a peroxide defect formed by hole self-trapping (charge state +2) in a-InGaZnO<sub>4</sub> (average taken over sites lying at the VB edge E<sub>V</sub>) was studied in HISS (remark: a learned potential made the glass; not checked against measurements, and a related check on crystals missed), where its transition level below conduction band (+2/0) equals 2.15 eV and its transition level above valence band (+2/0) equals 1.24 eV.
Within HSE06-D3(BJ)//r2SCAN+rVV10, the reaction O-[C4H12NSi]* + Ti(NMe2)4 → O-Ti(NMe2)3* + [C4H12NSi]NMe2 (Ti(NMe2)4 = tetrakis(dimethylamido)titanium) at a full inhibitor layer of bis(dimethylamino)dimethylsilane (bound by SiMe2(NMe2)2 + H* → SiC4H12N* + C2H7N; 2.1 per nm²) on a-SiO<sub>2</sub> with a surface OH coverage of 4.1 per nm² (A = 1.45 nm² per cell) (remark: not checked against measurements; one patch of a glass that a learned potential made; the slab has a lower form) is found to have a reaction energy (from the separated reactants to the adsorbed products) of 0.71 eV and a reaction energy (from the separated reactants to the separated products) of -0.25 eV.
An O atom (neighbours Ga at 1.90 Å (which has 4 O), Zn at 2.02 Å (5 O), Zn at 2.07 Å (4 O), Zn at 2.10 Å (5 O); 3.96 Å from the defect) at an O vacancy (charge 0; the missing O was bonded to 1 In, 1 Ga and 1 Zn; nearest metals Ga at 1.4 Å, Zn at 1.5 Å, In at 2.8 Å, Ga at 3.3 Å and Zn at 3.5 Å) in amorphous indium gallium zinc oxide with an atomic ratio of In:Ga:Zn = 1:1:4 was studied in r²SCAN (remark: not checked against measurements; a learned potential made the glass; with the core hole its sign may differ), where its initial-state O 1s binding-energy shift (relative to its element's mean in the defect-free film) equals -0.06 eV and its initial-state O 1s binding-energy shift (relative to the same atom without the defect) equals -0.48 eV.
Within transition-state theory on optB88-vdW//r2SCAN+rVV10, the reaction O-H* + SiH4 → O-SiH3* + H2 on a-HfO<sub>2</sub> with a surface OH coverage of 6.7 per nm² (1.19 nm² slab cell, gas phase at 10 Pa) (remark: r2SCAN+rVV10 missed its lab check on sticking probabilities; one patch of a glass that a learned potential made) is found to have a log10 of the net rate per site in s⁻¹, ignoring competing reactions (150 °C) of -3.6, a log10 of the net rate per site in s⁻¹, ignoring competing reactions (250 °C) of -2.7, a log10 of the net rate per site in s⁻¹, ignoring competing reactions (350 °C) of -2.0 and a log10 of the net rate per site in s⁻¹, ignoring competing reactions (450 °C) of -1.5.